Calculated properties

r²SCAN with HSE06 band edges run on Ga2Sr3P4 in C2/c, #15, point defect Ga(i) (remark: further charges may be stable) finished: free-to-bound emission linewidth at room temperature (electron capture in charge state +3) = 0.30 eV
r²SCAN with HSE06 band edges run on LaBa2SbO6 in R-3, #148, point defect Si(Sb) finished: free-to-bound emission linewidth at room temperature (electron capture in charge state 0) = 0.71 eV
r²SCAN with HSE06 band edges run on NbAlBaO5 in C2/c, #15, point defect H(i) finished: spectral width of the emission at room temperature (h⁺ capture, initial q = 0) = 0.71 eV
r²SCAN with HSE06 band edges run on ZrK2Si3O9 in P6_3/m, #176, point defect P(Si) (remark: further charges may be stable) finished: spectral width of the emission at room temperature (h⁺ capture, initial q = 0) = 0.80 eV